Relaxed structures from a DFT study of a proton bound to O at the 180° domain wall on (110) in tetragonal PbTiO3

They can include metastable forms and reference structures, such as a clean host or a free molecule. Learned potentials proposed many of the starting structures, and made any amorphous part.

The defect with the wall at one place (HO132Pb44Ti44, charge +1), relaxed in r2SCAN+rVV10:
221
Lattice="8.2658 5.5229 0 -8.2658 5.5229 0 -0.0016 2.7615 30.3827" pbc="T T T"
O -2.069 2.474 0.033
O 2.063 2.472 0.036
O -2.071 7.996 0.036
O 2.062 7.997 0.034
Pb -0.274 1.22 1.44
O -4.055 3.873 1.399
Ti -2.253 3.935 1.379
O 0.079 3.872 1.398
Ti 1.882 3.936 1.381
O 4.212 3.874 1.405
Pb -4.404 6.744 1.446
Pb -0.273 6.743 1.443
Pb 3.861 6.744 1.444
O 0.077 9.396 1.404
Ti -2.253 9.46 1.384
Ti 1.878 9.459 1.383
O -1.937 2.521 2.776
O 2.196 2.521 2.778
O -6.08 5.29 2.756
O -1.946 5.29 2.757
O 2.186 5.29 2.757
O 6.319 5.29 2.758
O -1.937 8.044 2.778
O 2.196 8.044 2.776
O 0.099 1.147 4.118
Pb -4.493 3.926 4.142
Pb -0.361 3.925 4.141
Pb 3.773 3.926 4.142
O -4.033 6.67 4.117
O 0.099 6.67 4.118
O 4.232 6.67 4.117
Pb -0.359 9.448 4.143
Ti -6.39 6.682 4.151
Ti -2.256 6.681 4.151
Ti 1.876 6.681 4.151
Ti 6.01 6.682 4.151
O -1.943 2.521 5.536
O 2.189 2.52 5.537
O -6.075 5.281 5.517
O -1.942 5.281 5.517
O 2.191 5.282 5.517
O 6.324 5.282 5.518
O -1.943 8.044 5.537
O 2.19 8.044 5.535
Pb -0.361 1.166 6.921
O -4.036 3.911 6.936
Ti -2.259 3.922 6.908
O 0.097 3.91 6.937
Ti 1.874 3.922 6.908
O 4.23 3.911 6.936
Pb -4.495 6.689 6.921
Pb -0.361 6.689 6.921
Pb 3.771 6.689 6.921
Ti -2.259 9.445 6.908
O 0.097 9.434 6.936
Ti 1.875 9.445 6.908
O -1.949 2.533 8.296
O 2.184 2.533 8.296
O -6.074 5.288 8.276
O -1.942 5.288 8.277
O 2.191 5.288 8.277
O 6.325 5.288 8.277
O -1.949 8.056 8.296
O 2.184 8.056 8.296
Pb -4.413 3.985 9.619
Pb -0.279 3.986 9.617
Pb 3.853 3.985 9.619
Pb -0.279 9.508 9.618
O 0.073 1.121 9.651
O -4.06 6.643 9.651
O 0.073 6.644 9.65
O 4.206 6.643 9.65
Ti -6.392 6.703 9.679
Ti -2.259 6.703 9.678
Ti 1.873 6.703 9.679
Ti 6.006 6.702 9.679
O -6.21 5.246 11.019
O -2.078 5.247 11.021
O 2.054 5.247 11.02
O 6.188 5.247 11.021
O -2.106 2.482 11.084
O 2.027 2.482 11.085
O -2.107 8.005 11.083
O 2.027 8.005 11.084
Ti -1.923 3.942 12.409
O -0.123 3.88 12.449
Ti 2.207 3.942 12.411
O 4.007 3.88 12.45
O -0.124 9.402 12.449
Ti -1.923 9.464 12.41
Ti 2.208 9.465 12.411
Pb -8.041 6.752 12.456
Pb -3.906 6.752 12.458
Pb 0.229 6.752 12.459
Pb 4.361 6.75 12.46
O 4.008 9.403 12.451
O 1.886 2.529 13.825
O -2.233 5.293 13.81
O 1.898 5.294 13.81
O 6.032 5.293 13.809
O -2.246 8.049 13.822
O 6.022 8.049 13.825
O 1.888 8.052 13.825
O 1.896 10.817 13.808
Pb 0.303 3.933 15.175
Ti -6.075 6.684 15.175
O -4.292 6.676 15.177
Ti -1.927 6.684 15.173
O -0.151 6.68 15.171
Ti 2.2 6.685 15.178
O 3.979 6.676 15.171
Ti 6.336 6.682 15.178
Pb 4.437 9.447 15.164
Pb -3.833 9.457 15.163
Pb 0.303 9.453 15.176
O -0.151 12.199 15.171
O -2.256 5.3 16.574
O 1.874 5.302 16.576
O -6.383 8.052 16.587
O -2.262 8.051 16.576
O 1.882 8.055 16.58
O 6.019 8.051 16.582
O -2.253 10.819 16.574
O 1.879 10.82 16.575
Pb -3.877 6.69 17.849
Ti -1.935 3.913 17.94
Ti 2.192 3.936 17.949
Pb 0.297 6.706 17.945
Pb 4.436 6.678 17.931
Ti -1.949 9.437 17.946
Ti 2.211 9.429 17.944
Pb 0.301 12.224 17.921
O -0.168 3.913 17.958
O -0.177 9.43 17.97
O 3.977 9.445 17.955
O -4.305 9.455 17.952
O -2.249 5.304 19.343
O 1.862 5.304 19.345
O -6.381 8.059 19.348
O -2.309 8.053 19.329
O 1.889 8.058 19.335
O 6.009 8.059 19.343
O -2.256 10.819 19.342
O 1.877 10.833 19.336
Pb 0.296 9.618 20.645
Pb 0.289 3.932 20.739
Ti -6.068 6.711 20.715
O -4.263 6.678 20.714
Ti -2.226 6.653 20.684
O -0.228 6.655 20.703
Ti 2.221 6.677 20.723
O 3.989 6.682 20.726
Ti 6.335 6.689 20.716
Pb 4.387 9.363 20.733
Pb -3.846 9.502 20.718
O -0.148 12.186 20.71
H -0.091 7.308 21.404
O -2.314 5.278 22.092
O 1.89 5.278 22.092
O -6.386 8.045 22.092
O -2.248 8.037 22.083
O 1.82 8.032 22.076
O 6.009 8.046 22.092
O -2.246 10.811 22.093
O 1.876 10.818 22.078
Ti -1.946 3.909 23.482
O -0.174 3.92 23.47
Ti 2.212 3.908 23.48
Pb -3.853 6.658 23.547
Pb 4.442 6.658 23.507
O -4.289 9.421 23.477
Ti -1.922 9.413 23.472
O -0.159 9.43 23.486
Ti 2.166 9.4 23.465
O 3.937 9.393 23.458
Pb 0.303 12.186 23.504
Pb 0.295 6.599 23.699
O -6.379 8.031 24.848
O 6.015 8.036 24.85
O -2.269 5.281 24.856
O 1.886 5.275 24.871
O -2.249 8.027 24.852
O 1.875 8.02 24.86
O -2.25 10.8 24.864
O 1.879 10.798 24.856
O -0.158 6.647 26.244
Ti -6.062 6.665 26.249
Pb 0.31 3.886 26.287
O -4.281 6.658 26.259
Ti -1.948 6.671 26.275
Ti 2.221 6.672 26.295
O 3.995 6.66 26.276
Ti 6.338 6.668 26.251
Pb -3.818 9.442 26.255
Pb 4.436 9.428 26.261
Pb 0.306 9.45 26.262
O -0.147 12.183 26.262
O -2.235 5.275 27.625
O 1.907 5.275 27.63
O -6.373 8.032 27.609
O -2.237 8.032 27.612
O 1.895 8.033 27.615
O 6.028 8.036 27.61
O -2.224 10.799 27.628
O 1.903 10.798 27.625
Ti -1.922 3.931 29.026
O -0.12 3.865 28.983
Pb -3.913 6.746 28.992
Pb 0.223 6.748 29.003
Pb 4.377 6.744 28.989
O -4.249 9.384 28.991
O -0.119 9.385 28.99
O 4.013 9.388 28.989
Ti -6.048 9.453 29.033
Ti -1.919 9.459 29.029
Ti 2.214 9.459 29.031
Pb 0.233 12.264 28.979
O -6.234 7.989 30.349
O -2.1 7.988 30.349
O 2.028 7.99 30.35
O 6.164 7.991 30.351

The defect with the wall at one place (HO132Pb44Ti44, charge +1), relaxed in r2SCAN+rVV10:
221
Lattice="8.2658 5.5229 0 -8.2658 5.5229 0 -0.0016 2.7615 30.3827" pbc="T T T"
O -2.076 2.477 0.036
O 2.056 2.477 0.036
O -2.075 8 0.037
O 2.058 8 0.037
Pb -0.273 1.224 1.407
O -4.058 3.874 1.403
Ti -2.256 3.94 1.362
O 0.074 3.875 1.4
Ti 1.874 3.94 1.361
O 4.208 3.873 1.401
Pb -4.41 6.747 1.41
Pb -0.279 6.746 1.41
Pb 3.856 6.748 1.409
O 0.073 9.397 1.4
Ti -2.256 9.462 1.362
Ti 1.873 9.462 1.361
O -1.937 2.519 2.775
O 2.193 2.52 2.776
O -6.082 5.286 2.76
O -1.948 5.284 2.761
O 2.186 5.287 2.757
O 6.32 5.284 2.76
O -1.939 8.042 2.778
O 2.193 8.043 2.777
O 0.101 1.143 4.122
Pb -4.486 3.924 4.114
Pb -0.353 3.917 4.128
Pb 3.783 3.913 4.115
Ti -6.386 6.679 4.13
O -4.029 6.666 4.122
Ti -2.25 6.677 4.13
O 0.1 6.661 4.123
Ti 1.876 6.676 4.125
O 4.242 6.666 4.128
Ti 6.025 6.677 4.125
Pb -0.353 9.438 4.127
O -1.932 2.513 5.535
O 2.201 2.514 5.534
O -6.066 5.283 5.524
O -1.931 5.279 5.524
O 2.215 5.283 5.519
O 6.335 5.281 5.53
O -1.926 8.03 5.537
O 2.203 8.033 5.535
Pb 3.827 6.659 6.799
Pb -0.352 1.126 6.873
O -4.028 3.895 6.907
Ti -2.262 3.919 6.895
O 0.126 3.911 6.921
Ti 1.898 3.912 6.899
O 4.255 3.884 6.904
Pb -0.348 6.645 6.896
Pb -4.486 6.674 6.883
Ti -2.242 9.411 6.902
O 0.118 9.429 6.909
Ti 1.886 9.436 6.89
O -1.927 2.507 8.289
O 2.206 2.523 8.295
O -6.059 5.283 8.292
O -1.941 5.283 8.286
O 2.256 5.289 8.279
O 6.329 5.283 8.298
O -1.91 8.038 8.298
O 2.197 8.038 8.296
Pb -0.349 3.729 9.595
Ti 2.175 6.701 9.635
O 0.097 1.154 9.661
Pb 3.791 3.849 9.669
Pb -4.433 3.99 9.685
Ti 6.015 6.636 9.667
Ti -6.386 6.659 9.668
O -4.038 6.66 9.677
Ti -2.269 6.672 9.676
O 0.175 6.684 9.657
O 4.21 6.662 9.665
Pb -0.34 9.418 9.692
H 0.051 6.034 10.363
O -1.926 2.521 11.028
O 2.196 2.529 11.044
O -6.06 5.293 11.043
O -1.876 5.307 11.028
O 2.195 5.303 11.037
O 6.333 5.296 11.044
O -1.939 8.062 11.044
O 2.264 8.062 11.041
O -3.989 3.944 12.409
Ti -2.218 3.948 12.415
O 0.105 3.907 12.436
Ti 1.869 3.936 12.421
O -4.028 9.439 12.429
Ti -2.263 9.438 12.432
O 0.124 9.418 12.421
Ti 1.896 9.439 12.434
Pb -4.493 6.694 12.457
Pb 3.803 6.689 12.498
Pb 7.911 6.688 12.455
Pb -0.344 6.753 12.653
O -1.924 5.311 13.819
O 2.2 5.302 13.811
O 2.214 8.049 13.798
O -6.071 8.053 13.807
O -1.941 8.056 13.816
O 6.331 8.055 13.799
O -1.935 10.822 13.809
O 2.203 10.817 13.809
Pb -0.358 3.918 15.215
Pb 3.765 3.927 15.207
Ti -6.388 6.694 15.201
O -4.047 6.678 15.227
Ti -2.273 6.684 15.248
O 0.107 6.692 15.194
Ti 1.897 6.687 15.227
O 4.229 6.679 15.211
Ti 6.01 6.695 15.199
Pb -0.361 9.485 15.237
Pb 3.779 9.463 15.211
O 0.096 12.2 15.214
O -1.957 5.299 16.581
O 2.174 5.299 16.578
O -6.084 8.054 16.565
O -1.949 8.056 16.567
O 2.194 8.055 16.561
O 6.322 8.055 16.56
O -1.954 10.821 16.578
O 2.177 10.817 16.576
O 0.065 3.884 17.941
Pb -4.43 6.757 17.941
Pb 3.862 6.762 17.944
O -4.07 9.41 17.942
O 0.071 9.404 17.935
O 4.201 9.404 17.939
Pb -0.284 12.282 17.929
Ti -2.264 3.946 17.985
Ti 1.865 3.947 17.981
Pb -0.275 6.768 17.954
Ti -2.272 9.475 17.981
Ti 1.873 9.476 17.976
O -6.217 8.01 19.305
O -2.081 8.008 19.303
O 2.049 8.006 19.3
O 6.182 8.006 19.301
O -2.112 5.252 19.369
O 2.017 5.253 19.367
O -2.113 10.776 19.368
O 2.023 10.776 19.366
O -4.262 6.649 20.739
O -0.129 6.649 20.732
O 4.004 6.648 20.733
Ti -6.064 6.711 20.718
Ti -1.932 6.712 20.714
Ti 2.203 6.71 20.712
Ti 6.338 6.709 20.716
O -0.127 12.171 20.738
Pb 0.222 3.995 20.775
Pb -3.913 9.518 20.778
Pb 0.225 9.518 20.774
Pb 4.356 9.518 20.779
O -2.245 5.293 22.111
O 1.887 5.293 22.11
O -6.37 8.062 22.093
O -2.237 8.062 22.092
O 1.895 8.062 22.091
O 6.028 8.062 22.091
O -2.245 10.816 22.11
O 1.887 10.815 22.11
Ti -1.927 3.93 23.485
O -0.149 3.916 23.453
Ti 2.206 3.93 23.485
Pb -3.823 6.698 23.475
Pb 0.31 6.698 23.474
Pb 4.443 6.698 23.475
O -4.283 9.44 23.452
O -0.149 9.44 23.451
O 3.983 9.439 23.451
Ti -1.926 9.452 23.485
Ti 2.206 9.452 23.485
Pb 0.309 12.221 23.477
O -2.241 5.288 24.871
O 1.891 5.289 24.87
O -6.373 8.049 24.852
O -2.24 8.049 24.851
O 1.893 8.049 24.85
O 6.025 8.048 24.85
O -2.241 10.811 24.87
O 1.892 10.811 24.87
Ti -6.058 6.689 26.242
Ti -1.925 6.689 26.242
Ti 2.208 6.689 26.242
Ti 6.34 6.689 26.242
Pb 0.311 3.934 26.254
O -4.28 6.676 26.27
O -0.148 6.676 26.27
O 3.985 6.676 26.269
Pb -3.822 9.457 26.254
Pb 0.311 9.457 26.255
Pb 4.444 9.457 26.255
O -0.148 12.199 26.27
O -2.233 5.296 27.63
O 1.9 5.296 27.63
O -6.376 8.051 27.611
O -2.243 8.051 27.611
O 1.89 8.051 27.61
O 6.023 8.051 27.61
O -2.233 10.819 27.63
O 1.9 10.819 27.63
Ti -1.925 3.943 29.012
O -0.124 3.88 28.985
Pb -3.905 6.75 28.954
Pb 0.228 6.75 28.952
Pb 4.36 6.75 28.954
O -4.257 9.403 28.985
O -0.124 9.403 28.984
O 4.009 9.403 28.985
Ti -6.058 9.466 29.012
Ti -1.925 9.466 29.012
Ti 2.208 9.466 29.012
Pb 0.226 12.273 28.951
O -6.24 8.004 30.353
O -2.107 8.004 30.353
O 2.026 8.004 30.352
O 6.159 8.004 30.353

The defect with the wall at one place (HO132Pb44Ti44, charge +1), relaxed in r2SCAN+rVV10:
221
Lattice="8.2658 5.5229 0 -8.2658 5.5229 0 -0.0016 2.7615 30.3827" pbc="T T T"
O -2.087 2.476 0.043
O 2.046 2.476 0.043
O -2.088 7.999 0.042
O 2.046 7.999 0.043
Pb -0.289 1.229 1.413
O -4.072 3.877 1.409
Ti -2.271 3.942 1.365
O 0.062 3.877 1.409
Ti 1.863 3.942 1.365
O 4.194 3.876 1.409
Pb -4.421 6.752 1.413
Pb -0.29 6.752 1.414
Pb 3.844 6.752 1.413
O 0.061 9.399 1.409
Ti -2.271 9.466 1.365
Ti 1.862 9.465 1.365
O -1.952 2.528 2.784
O 2.182 2.528 2.784
O -6.094 5.292 2.763
O -1.961 5.292 2.764
O 2.172 5.292 2.764
O 6.304 5.292 2.763
O -1.952 8.051 2.784
O 2.182 8.052 2.785
O 0.088 1.151 4.125
Pb -4.501 3.933 4.115
Pb -0.369 3.933 4.114
Pb 3.765 3.932 4.115
Ti -6.4 6.686 4.134
O -4.045 6.674 4.125
Ti -2.268 6.687 4.135
O 0.089 6.674 4.126
Ti 1.867 6.687 4.135
O 4.221 6.674 4.127
Ti 5.999 6.687 4.135
Pb -0.368 9.455 4.114
O -1.95 2.522 5.544
O 2.181 2.522 5.545
O -6.082 5.288 5.522
O -1.948 5.289 5.524
O 2.186 5.289 5.524
O 6.317 5.289 5.522
O -1.95 8.045 5.544
O 2.186 8.044 5.547
Pb -0.363 1.176 6.888
O -4.038 3.918 6.943
Ti -2.26 3.931 6.895
O 0.094 3.917 6.941
Ti 1.871 3.929 6.892
O 4.229 3.917 6.941
Pb -4.499 6.699 6.893
Pb -0.366 6.699 6.889
Pb 3.769 6.7 6.889
O 0.094 9.438 6.936
Ti -2.259 9.454 6.893
Ti 1.871 9.454 6.894
O -1.951 2.538 8.303
O 2.18 2.542 8.305
O -6.079 5.294 8.28
O -1.938 5.29 8.284
O 2.194 5.293 8.282
O 6.328 5.29 8.28
O -1.95 8.062 8.305
O 2.181 8.063 8.309
Pb -4.412 4.024 9.592
Pb -0.274 4.012 9.603
Pb 3.865 4.003 9.59
Pb -0.272 9.534 9.6
O 0.069 1.127 9.663
O -4.058 6.642 9.658
O 0.077 6.641 9.67
O 4.217 6.636 9.681
Ti -6.393 6.721 9.667
Ti -2.255 6.718 9.663
Ti 1.877 6.708 9.657
Ti 6.031 6.717 9.665
O -6.209 5.236 11.014
O -2.073 5.238 11.022
O 2.086 5.235 11.022
O 6.221 5.232 11.018
O -2.11 2.467 11.096
O 2.027 2.469 11.097
O -2.1 7.986 11.1
O 2.055 7.971 11.113
Pb 4.217 6.835 12.303
Pb 0.202 1.31 12.447
Ti 2.237 3.943 12.41
Ti -1.945 3.958 12.404
Pb -3.896 6.786 12.437
Pb 0.206 6.814 12.419
O -0.106 9.367 12.448
O 4.005 9.393 12.448
Ti -1.917 9.486 12.404
Ti 2.19 9.511 12.415
O -0.135 3.855 12.464
O 4.035 3.867 12.451
O -2.226 5.274 13.82
O 1.917 5.288 13.813
O -6.354 8.035 13.826
O -2.23 8.03 13.832
O 1.917 8.034 13.839
O 5.992 8.032 13.826
O -2.191 10.793 13.834
O 1.897 10.806 13.822
Pb 0.304 4.112 15.107
Ti 6.04 6.678 15.123
Pb -3.843 4.002 15.188
O -0.126 6.648 15.164
Ti -6.032 6.689 15.191
O -4.257 6.665 15.181
Ti -1.921 6.696 15.188
Ti 2.204 6.717 15.184
O 4.023 6.656 15.176
Pb -3.85 9.39 15.205
Pb 0.299 9.473 15.216
O -0.205 12.165 15.171
H -0.079 1.793 15.854
O -2.236 5.27 16.568
O 1.885 5.278 16.559
O -6.423 8.01 16.57
O -2.235 8.023 16.584
O 1.898 8.024 16.583
O 6.035 8.012 16.576
O -2.301 10.777 16.581
O 1.903 10.785 16.566
Ti -1.915 3.882 17.937
Ti 2.174 3.876 17.93
O -4.321 9.385 17.946
Ti -1.935 9.437 17.946
O -0.151 3.898 17.968
Pb -3.814 6.658 17.986
Pb 0.31 6.66 17.984
Pb 4.428 6.651 18.008
O -0.161 9.436 17.952
Ti 2.22 9.428 17.951
O 3.985 9.415 17.959
Pb 0.3 12.12 18.164
O -2.245 5.275 19.341
O 1.883 5.274 19.336
O -2.254 8.038 19.341
O 1.885 8.037 19.338
O 6.017 8.032 19.342
O -2.26 10.8 19.341
O 1.892 10.798 19.349
O -6.394 8.025 19.352
Pb 0.303 3.912 20.722
O -4.275 6.661 20.732
Ti -1.925 6.659 20.718
O -0.151 6.662 20.718
Ti 2.21 6.655 20.718
O 3.982 6.659 20.72
Ti 6.323 6.663 20.743
Pb -3.831 9.413 20.718
Pb 0.307 9.392 20.745
Pb 4.447 9.425 20.715
O -0.162 12.17 20.705
Ti -6.042 6.667 20.761
O -2.243 5.281 22.106
O 1.885 5.281 22.103
O -6.377 8.039 22.107
O -2.245 8.044 22.102
O 1.885 8.041 22.101
O 6.021 8.04 22.104
O -2.253 10.805 22.106
O 1.889 10.804 22.108
Ti -1.922 3.907 23.489
O -0.153 3.9 23.487
Ti 2.21 3.908 23.493
Pb -3.819 6.665 23.487
Pb 0.306 6.665 23.48
Pb 4.433 6.665 23.491
O -4.288 9.424 23.487
Ti -1.926 9.424 23.486
O -0.156 9.426 23.48
Ti 2.214 9.423 23.492
O 3.981 9.422 23.488
Pb 0.303 12.186 23.497
O -2.244 5.281 24.871
O 1.887 5.282 24.869
O -6.38 8.038 24.86
O -2.243 8.039 24.861
O 1.888 8.038 24.86
O 6.02 8.038 24.86
O -2.248 10.805 24.869
O 1.885 10.804 24.869
Ti -6.063 6.677 26.249
Ti -1.929 6.677 26.25
Ti 6.334 6.677 26.247
Pb -3.828 9.444 26.25
Pb 0.303 9.444 26.249
Pb 4.438 9.443 26.25
Pb 0.302 3.92 26.25
O -4.285 6.666 26.274
O -0.151 6.666 26.275
Ti 2.201 6.677 26.251
O 3.979 6.667 26.273
O -0.153 12.188 26.27
O -2.239 5.288 27.634
O 1.894 5.288 27.634
O -6.382 8.041 27.617
O -2.247 8.041 27.618
O 1.885 8.042 27.618
O 6.018 8.041 27.618
O -2.24 10.811 27.634
O 1.893 10.811 27.634
Ti -1.934 3.939 29.016
O -0.133 3.875 28.993
Pb -3.915 6.748 28.954
Pb 0.217 6.748 28.956
Pb 4.352 6.747 28.954
O -4.266 9.397 28.993
O -0.133 9.398 28.993
O 4 9.398 28.993
Ti -6.067 9.462 29.016
Ti -1.933 9.463 29.016
Ti 2.199 9.462 29.016
Pb 0.218 12.271 28.954
O -6.252 8.002 30.358
O -2.118 8.003 30.359
O 2.015 8.003 30.358
O 6.147 8.003 30.358

The defect with the wall at one place (HO132Pb44Ti44, charge +1), relaxed in r2SCAN+rVV10:
221
Lattice="8.2658 5.5229 0 -8.2658 5.5229 0 -0.0016 2.7615 30.3827" pbc="T T T"
O -2.076 2.477 0.036
O 2.056 2.477 0.035
O -2.077 8 0.035
O 2.056 8.001 0.034
Pb -0.281 1.225 1.425
O -4.063 3.875 1.402
Ti -2.263 3.939 1.371
O 0.07 3.875 1.402
Ti 1.871 3.939 1.371
O 4.202 3.875 1.402
Pb -4.415 6.748 1.425
Pb -0.282 6.748 1.425
Pb 3.851 6.748 1.424
O 0.069 9.398 1.402
Ti -2.263 9.462 1.371
Ti 1.87 9.462 1.371
O -1.947 2.523 2.777
O 2.186 2.522 2.775
O -6.092 5.29 2.763
O -1.959 5.29 2.763
O 2.174 5.29 2.763
O 6.307 5.29 2.763
O -1.948 8.045 2.776
O 2.186 8.045 2.776
O 0.089 1.152 4.123
Pb -4.499 3.927 4.134
Pb -0.367 3.927 4.133
Pb 3.766 3.927 4.134
Ti -6.399 6.684 4.137
O -4.044 6.674 4.123
Ti -2.267 6.684 4.137
O 0.089 6.675 4.125
Ti 1.868 6.684 4.137
O 4.222 6.675 4.124
Ti 6 6.684 4.137
Pb -0.367 9.45 4.133
O -1.952 2.529 5.534
O 2.182 2.53 5.531
O -6.081 5.297 5.528
O -1.948 5.297 5.529
O 2.185 5.297 5.528
O 6.318 5.297 5.527
O -1.952 8.052 5.533
O 2.182 8.052 5.533
Pb -0.371 1.161 6.893
O -4.042 3.918 6.912
Ti -2.272 3.92 6.899
O 0.091 3.916 6.91
Ti 1.859 3.92 6.897
O 4.225 3.918 6.91
Pb -4.505 6.683 6.895
Pb -0.37 6.684 6.889
Pb 3.762 6.683 6.893
Ti -2.272 9.445 6.897
O 0.09 9.439 6.908
Ti 1.858 9.443 6.897
O -1.949 2.536 8.29
O 2.181 2.533 8.285
O -6.087 5.297 8.294
O -1.946 5.298 8.294
O 2.182 5.297 8.293
O 6.318 5.299 8.293
O -1.951 8.058 8.288
O 2.181 8.055 8.287
O 0.083 1.164 9.694
Pb -4.508 3.933 9.651
Pb -0.367 3.93 9.659
Pb 3.763 3.933 9.651
Ti -6.407 6.692 9.659
O -4.042 6.678 9.69
Ti -2.264 6.692 9.651
O 0.084 6.683 9.696
Ti 1.862 6.688 9.656
O 4.223 6.68 9.697
Ti 6.005 6.691 9.661
Pb -0.367 9.465 9.659
O -1.951 2.534 11.048
O 2.193 2.534 11.035
O 2.182 8.05 11.044
O -1.95 8.054 11.048
O -6.101 5.304 11.059
O -1.955 5.302 11.058
O 2.171 5.298 11.06
O 6.312 5.303 11.058
Pb 3.813 6.738 12.317
Pb -4.421 6.756 12.343
Pb -0.28 6.782 12.342
O -4.073 3.913 12.412
O 0.078 3.864 12.445
Ti 1.878 3.925 12.443
Ti -2.283 3.963 12.418
Pb 7.942 6.763 12.399
O -4.055 9.429 12.422
O 0.073 9.395 12.419
Ti -2.263 9.473 12.433
Ti 1.867 9.489 12.439
O -6.147 7.993 13.771
O -2.075 8.01 13.792
O 2.071 8.001 13.793
O 6.134 7.992 13.779
O -2.066 10.78 13.845
O -2.082 5.231 13.857
O 2.018 5.246 13.855
O 2.029 10.765 13.855
Pb 0.158 4.202 15.148
Ti 6.027 6.705 15.133
Pb -3.923 4.063 15.236
O -4.205 6.63 15.216
O -0.096 6.631 15.199
O 4.054 6.626 15.188
Ti -6.009 6.703 15.18
Ti -1.936 6.734 15.175
Ti 2.183 6.736 15.168
O -0.15 12.154 15.18
Pb -3.964 9.446 15.269
Pb 0.208 9.546 15.278
H -0.008 1.798 15.843
O -6.389 8.011 16.548
O -2.21 5.259 16.578
O 1.899 5.274 16.574
O -2.223 8.027 16.571
O 1.914 8.03 16.565
O 6.057 8.011 16.558
O -2.274 10.766 16.575
O 1.921 10.778 16.573
Ti -1.907 3.894 17.942
O -0.135 3.889 17.945
Ti 2.17 3.887 17.923
O -4.31 9.386 17.906
Ti -1.934 9.445 17.948
O -0.15 9.431 17.92
O 3.999 9.409 17.927
Pb -3.806 6.67 17.993
Pb 0.319 6.676 17.983
Pb 4.431 6.665 18.018
Ti 2.225 9.435 17.951
Pb 0.309 12.135 18.17
O -2.231 5.263 19.345
O 1.895 5.263 19.341
O -6.381 8.016 19.341
O -2.245 8.031 19.331
O 1.897 8.028 19.327
O 6.024 8.021 19.33
O -2.251 10.792 19.337
O 1.902 10.788 19.349
Pb 0.317 3.915 20.734
O -4.265 6.655 20.728
Ti -1.914 6.659 20.721
O -0.141 6.659 20.718
Ti 2.218 6.653 20.719
O 3.992 6.653 20.712
Ti 6.331 6.663 20.746
Pb -3.821 9.413 20.733
Pb 4.458 9.428 20.731
O -0.154 12.166 20.698
Ti -6.032 6.666 20.762
Pb 0.32 9.395 20.759
O -2.234 5.277 22.104
O 1.894 5.277 22.102
O -6.367 8.038 22.1
O -2.237 8.042 22.095
O 1.895 8.04 22.094
O 6.03 8.039 22.095
O -2.246 10.8 22.099
O 1.897 10.8 22.104
Ti -1.911 3.906 23.496
O -0.143 3.896 23.482
Ti 2.22 3.906 23.498
Pb -3.81 6.664 23.495
Pb 0.317 6.663 23.488
Pb 4.443 6.664 23.501
O -4.277 9.42 23.48
Ti -1.916 9.422 23.492
O -0.146 9.421 23.473
Ti 2.224 9.421 23.496
O 3.992 9.418 23.48
Pb 0.315 12.185 23.505
O -2.233 5.277 24.867
O 1.898 5.278 24.866
O -6.369 8.032 24.855
O -2.232 8.033 24.855
O 1.9 8.033 24.854
O 6.031 8.032 24.853
O -2.238 10.801 24.863
O 1.896 10.8 24.864
Pb 0.313 3.917 26.26
Ti -6.051 6.673 26.254
O -4.274 6.662 26.269
Ti -1.917 6.674 26.256
O -0.139 6.662 26.27
Ti 2.212 6.674 26.256
O 3.991 6.662 26.267
Ti 6.345 6.673 26.252
Pb -3.818 9.44 26.26
Pb 0.314 9.441 26.259
Pb 4.448 9.441 26.261
O -0.142 12.184 26.264
O -2.227 5.282 27.629
O 1.906 5.282 27.628
O -6.369 8.037 27.613
O -2.235 8.038 27.614
O 1.897 8.038 27.613
O 6.03 8.038 27.613
O -2.228 10.805 27.628
O 1.904 10.805 27.627
Ti -1.921 3.936 29.021
O -0.121 3.871 28.989
Pb -3.903 6.745 28.967
Pb 0.23 6.745 28.969
Pb 4.363 6.745 28.967
O -4.254 9.393 28.988
O -0.121 9.394 28.988
O 4.012 9.394 28.988
Ti -6.054 9.459 29.021
Ti -1.922 9.46 29.021
Ti 2.211 9.459 29.021
Pb 0.231 12.267 28.967
O -6.24 8 30.355
O -2.107 8 30.356
O 2.025 8 30.355
O 6.158 8 30.355
